GaSc₅N₆ (C2/m, No. 12)
functional: DFT-PBEsol
remark: doubtful
electron effective mass: 0.27 mₑ

AuY₂Mg, thin (110)-oriented layer, thickness ~8 Å, Cu replacing the outermost Au atoms
functional: vdW-DF-cx
computed E_gap: 0.00 eV